Formula  Space group  System  Theory  Remark  Result
amorphous Ga-Zn mixed oxide with a molar Ga-to-Zn ratio of 2:1  -  O atom (bonded to 2 Ga and 1 Zn; to 3 Ga without the defect; 3.64 Å from the defect) at an O vacancy with one H 4.1 Å away (charge -1; as H on metal; the missing O was bonded to 2 Ga and 1 Zn; the metals nearest to the vacant site are Zn at 1.3 Å, Ga at 1.4 Å, Ga at 2.5 Å, Ga at 3.3 Å and Ga at 3.7 Å)  r2SCAN  such values missed their lab check; a learned potential made the glass; metals trap two of the electrons; includes a lasting rearrangement of the glass  nuclear quadrupole coupling constant C_Q of ¹⁷O 4.99 MHz; EFG asymmetry parameter η 0.68
Si₂H₆(ads) → SiH₃SiH₂(ads) + H(ads) on Si-terminated IrSi(011), axes b < a < c, at an F precoverage of 5.1 nm⁻²  -  simulation cell of 1.57 nm² in the surface plane  RPBE//rev-vdW-DF2  a bond is so stretched that an adsorbate may be little more than its pieces  reverse activation energy relative to the separately adsorbed products 1.72 eV
amorphous oxide with a metal composition of In:Ga:Zn = 1:2:1  -  Ga atom (neighbours O at 1.78, 1.85, 1.86 and 2.10 Å; nearest metal Zn at 2.91 Å; 2.61 Å from the defect) at an O vacancy (charge +2; the missing O was bonded to 1 In, 1 Ga and 1 Zn; nearest metals In at 2.1 Å, Zn at 2.3 Å, Ga at 2.6 Å, Ga at 3.7 Å and Ga at 3.9 Å)  r2SCAN  such values missed their lab check; a learned potential made the glass; the sign means little, as η is near 1  ⁷¹Ga quadrupolar coupling constant C_Q 36.6 MHz; EFG asymmetry parameter η 0.96
amorphous In-Zn mixed oxide with a molar In-to-Zn ratio of 1:1  -  In atom (with a share of the trapped electrons; neighbours O at 2.08, 2.11, 2.45 and 2.55 Å; nearest metal Zn at 2.55 Å; 1.84 Å from the defect) at an O vacancy (charge 0; the missing O was bonded to 1 In and 2 Zn; nearest metals Zn at 1.7 Å, In at 1.8 Å, Zn at 2.3 Å, Zn at 3.4 Å and Zn at 3.5 Å)  r²SCAN ΔSCF  not checked against measurements; a learned potential made the glass; the structure isn't a minimum in HSE06  In 3d chemical shift in binding energy, referenced to the average of all In sites in the defect-free film -0.55 eV
Ti(CH₂)Cl₃ + H₂ abstraction channel of the gas-phase H + Ti(CH₃)Cl₃ reaction  -  -  ωB97M-V//ωB97X-D3(BJ)  -  Eckart tunnelling factor κ at 100 °C for the highest TS 4.5; Eckart tunnelling factor κ at 200 °C for the highest TS 2.5; Eckart tunnelling factor κ at 300 °C for the highest TS 1.9; Eckart tunnelling factor κ at 400 °C for the highest TS 1.6
decomposition of *Ir(CH₂CHCH₂)₃ to *Ir(CH₂CHCH₂)₂ and *CH₂CHCH₂ on CO-modified Ir(111) (CO coverage 5.6 nm⁻²)  -  simulation cell of 1.61 nm² in the surface plane  optB88-vdW//rev-vdW-DF2  the same calculation in rev-vdW-DF2 missed its lab check on clean surfaces' barriers; the barrier may be too high, as the path starts above the reactants' lowest state; any barrier to entering the layer is left out; no saddle was found on the path  E_max of the proposed path vs. gas-phase reactant -0.78 eV
zinc-blende ZnS  -  N in an interstitial position (Nᵢ)  r2SCAN  -  Q_Bader(N), q = +1 -1.24 e; Q_Bader(N), q = 0 -1.20 e; Q_Bader(N), q = -1 -1.36 e
monoclinic ZrO2  P21/c  Ga on Zr's site next to N on O's site, charge +2, on the O site with 3 Zr at 2.05 to 2.16 Å  r2SCAN  -  q_Bader(O) at 3.4 Å from the defect centre (mean of 2 atoms, lower-valued of 2 distinct sets there) -1.36 e; partial charge q from Bader analysis of one O atom 3.4 Å away from the defect center, the higher in signed value of 2 types there -1.31 e; Q_Zr (Bader, single atom at r = 3.4 Å from the defect centre) 2.64 e; Zr Bader charge averaged over 2 atoms located 3.7 Å from the center of the defect 2.69 e; Q_O (Bader, single atom at r = 4.2 Å from the defect centre) -1.31 e; Q_O (Bader, single atom at r = 5.4 Å from the defect centre) -1.34 e
Al1 Ni1  Pm3̄m  Cd diffusing by the vacancy mechanism, substitutional on the Ni site, paired with V_Ni  r2SCAN  not checked against measurements  solute–vacancy binding energy (positive = attractive) 0.12 eV
diamond (C)  -  O-O pair (O_C–O_C), charge +1, spin 1/2, about Cs symmetry, nucleus: C with 4 C at 1.53 to 1.55 Å, 2.34 Å from the atom with the most spin  HSE06  -  ¹³C hyperfine tensor eigenvalue with the smallest absolute value 27.3 MHz; intermediate-magnitude principal value of the ¹³C hyperfine tensor 27.9 MHz; largest-magnitude principal value of the ¹³C hyperfine tensor 37.5 MHz; core contribution to A_iso(¹³C) -2.57 MHz
aqueous Si–N bond cleavage in Si(NHSiH₃)(OH)₂-NHSiH₃ (Si3N4 cluster model) by H2O with the assistance of H₃PO₄  -  3 additional explicit water molecules, 1 M etchant, associative mechanism  ωB97M-V/SMD//B3LYP-D4  this method missed its lab check; another of the molecules may react from a side branch more easily; ωB97M-V's Si-N barriers are far below those from measured etch rates  ΔG‡ at 25 °C (maximum rise in G from the reactants or any prior minimum) 50.8 kJ mol⁻¹; log10 of the reaction rate per bond in 1/s from the Eyring equation at 25 °C with 1 M etchant 3.9
near-interface V_O in a ZrO₂/SiO₂/Si(001) heterostructure  -  within amorphous SiO₂, 2.3 Å from interface 3 (second SiO₂/ZrO₂ boundary), 2 Si neighbours at the site  HSE06  one site in one model  spin-only total magnetic moment of the supercell, charge state +1 1 μ_B; minimum silicon–silicon separation across the vacancy in the +1 charge state 5.17 Å; maximum Hirshfeld spin moment on a single atom (Si), charge state +1 0.69 μ_B
amorphous Ga-Zn mixed oxide with a molar Ga-to-Zn ratio of 5:1  -  Zn atom (bonded to 4 O; 2.52 Å from the defect) at interstitial H (charge +1; as a hydroxyl; nearest metals Ga at 2.4 Å, Zn at 2.5 Å, Ga at 3.0 Å, Ga at 3.1 Å and Ga at 3.2 Å)  r2SCAN  such values missed their lab check; a learned potential made the glass  ⁶⁷Zn NQCC (C_Q) 22.2 MHz; EFG asymmetry parameter η 0.85
supported Rh3 cluster on SiO₂(101) in the α-cristobalite phase (NH₂ density 4.9 nm⁻²)  -  putative global minimum, unreacted with the surface  PBEsol  the same calculation in r2SCAN+rVV10 missed its lab check; may include a change of the surface itself; an atom lies within the surface; rests on an intact structure that is metastable against reacting with the surface; the surface is metastable, as it has a lower form  single-atom removal energy, referenced to an isolated adatom on the surface -0.09 eV
substrate-free HfO₂ film 5 cation layers thick, cut parallel to the (101) plane of the tetragonal P42/nmc crystal  -  orientation given for a 3.6 × 3.6 × 5.2 Å bulk cell, excess oxygen bound as peroxide, 4 O per 45 Å² cell on each surface  r²SCAN on r²SCAN+rVV10 geometries  not checked against measurements; the bare film is only metastable; it may have no barrier to the lower form; only metastable  E_ads per O bound as peroxide (vs. bare film + O₂, negative if favorable) 0.618 eV
amorphous oxide with a metal composition of In:Ga:Zn = 1:4:1  -  Ga atom (bonded to 4 O at 1.82 to 1.87 Å), sample 3, generated by quenching, no defect introduced  HSE06 on r²SCAN geometries  such values missed their lab check; a learned potential made the glass  ⁷¹Ga quadrupolar coupling constant C_Q 16.3 MHz